Computed values

WCl5 bound to hydroxylated monoclinic HfO2(001), areal density of bridging OH 7.6/nm², undissociated, 0.95 molecules/nm²; r²SCAN+rVV10 (remark: not checked against measurements; a bond of the surface opens); adsorption energy (negative if bound) -2.76 eV
4H-silicon carbide in P63mc, No. 186, Ti_Si–Be_Si center, 4H polytype, charge -1, spin 1/2, on the hexagonal site of Si and the quasi-cubic site of Si, about C1 symmetry, nucleus: C with 4 Si at 1.89 to 1.90 Å, 2.96 Å from the atom with the most spin; r²SCAN on HSE06 geometries (remark: in a test radical the isotropic part was over 25% off the all-electron value); isotropic ¹³C hyperfine coupling a 15.3 MHz; axial ¹³C hyperfine coupling b (A∥ = a + 2b) 6.73 MHz
hydrolytic cleavage of the Si-O bond in aqueous Si(CH3)(OH)2-OSiH3 (a cluster representing a low-k OSG dielectric), no further explicit waters, etchant at 1 mol/L, an alternative to the lowest path found, direct path with no adduct; LC-ωPBE-D3(BJ)/SMD//B3LYP-D4 (remark: this method missed its lab check); Gibbs energy barrier at 25 °C (largest rise from the reactants or any minimum reached first) 153.3 kJ/mol
(2×1)-reconstructed Si(100) surface with each dimer atom capped by one F, C atom (bonded to 3 H and N; C-N 1.47 Å; one of 2 alike) of intact adsorbed ZrCp(NMe2)3, coverage 0.85 × 10¹⁴ cm⁻²; r²SCAN on r²SCAN+rVV10 geometries (remark: at best metastable, as a reacted form is lower); Bader charge of C (ground state) 0.35 e; Bader charge of C (with the core hole, counting its charge) -0.81 e; adsorbate's gain of Bader electrons with the core hole (which overstates the charge transfer) 0.17; range of the initial-state C 1s shifts over the like atoms (highest less lowest) 0.17 eV
Ti diffusion along the coincidence interface of Mo(110) with Si-terminated 3C-SiC(111), matched at 6:5 surface cells, rotated by 19.5°, SiC strained by 2.3% and 0.2%; r²SCAN (remark: this method missed its lab check; an idealized interface); segregation energy from its most stable site in bulk Mo (negative if bound) -0.19 eV
single iridium atom on the (100) face of silver; transition-state theory on r²SCAN+rVV10 (remark: this method missed its lab check on barriers; functionals disagree on its spin; the prefactor is assumed, and may be tenfold off); rate per path of exchange with a surface atom (25 °C) 950000 s⁻¹; rate per path of exchange with a surface atom (100 °C) 2e+07 s⁻¹; rate per path of exchange with a surface atom (250 °C) 6.2e+08 s⁻¹; rate per path of exchange with a surface atom (400 °C) 4.2e+09 s⁻¹
wurtzite AlN with Zn on 8.33% of the cation sites and Hf on 8.33% of the cation sites, (0001) film at +1% biaxial strain, one quasi-random Al40Zn4Hf4N48 cell, uniform polarization reversal through the layered hexagonal structure; LDA (remark: the same calculation in r2SCAN+rVV10 missed its lab check; real films switch at far lower fields); intrinsic coercive field from the path's steepest slope (forward) 24.9 MV/cm; intrinsic coercive field from the path's steepest slope (backward) 25.0 MV/cm
hafnon (hafnium silicate), K_Si; r²SCAN with HSE06 band edges + a polaron self-interaction correction (remark: a charge may not be stable; such peaks were too low in GaN); emission peak if radiative (electron capture at charge -2) 2.23 eV
Ni in Fm-3m, interstitial He, in the lowest form on its migration path; RPBE (remark: this method missed its lab check); relaxation volume 9.1 Å³
H interstitial in 5:1:3 (In:Ga:Zn) amorphous In-Ga-Zn oxide, structure 5, 168 atoms per cell; HSE06 + transition-state theory with r²SCAN prefactors (remark: a learned potential made the glass; the activation energy is too high, to judge by measurements); log10 of the defect's diffusivity in cm²/s (charge +1, at 100 °C) -21.6; log10 of the defect's diffusivity in cm²/s (charge +1, at 200 °C) -17.1; log10 of the defect's diffusivity in cm²/s (charge +1, at 300 °C) -14.1; log10 of the defect's diffusivity in cm²/s (charge +1, at 400 °C) -12.0
Ti2AlC in P63/mmc, No. 194, diffusion of interstitial Ga; PBEsol on r²SCAN geometries (remark: not checked against measurements); migration barrier (within the (001) plane) 0.13 eV; upper bound on the migration barrier (in all three dimensions) 7.22 eV; solution energy at the highest saddle (against bulk Ga) 0.38 eV
pristine Ir(111), C atom (in a molecule with no bond to the surface; bonded to 3 H and Si; one of 6 alike) of intact adsorbed SiMe3(NHSiMe3), coverage 0.98 × 10¹⁴ cm⁻²; PBEsol ΔSCF on r²SCAN+rVV10 geometries (remark: not checked against measurements; at best metastable, as a reacted form is lower; the hole is probably overscreened in this small cell); core-level C 1s binding-energy shift (relative to C bonded to 3 H and Si in gaseous SiMe3(NHSiMe3), after adding the adsorbate-free surface's work function) -0.20 eV